Simulation summary

corderoite (Hg3S2Cl2) by r2SCAN+rVV10 => theoretical bandgap energy 2.43 eV [experimental value: band gap = 2.56 eV (indirect)]
Mo1 Nb1 O6 Sr2 [P21/c] by DFT (r2SCAN) => V/N 13.0 Å³ per atom